DFT results

ωB97M-V/SMD//B3LYP-D4 run on the intermediate in the aqueous cleavage of the Al-O bond of Al(OH)2(H2O)-OAl(OH)2(H2O) (a cluster model of Al2O3) by H2PO4⁻, 3 further explicit waters, etchant at 1 mol/L, a path on which the metal first binds the new group; at this point: with the bond whole and a new group other than water on the metal finished: Wiberg bond order (WBO) of the aluminum–oxygen bond to the leaving group = 0.36